First-principles data

Formula  Space group  Case  Method  Remark  Ionization potential (IP) [eV]
(100) orthorhombic GaBiO4 surface  Cmmm  film 9.9 angstroms in thickness  hybrid DFT (HSE06)  -  7.71
monoclinic Mo3S2SeTe3  Cm  freestanding sheet, N = 2 layers  mTASK  doubtful  5.33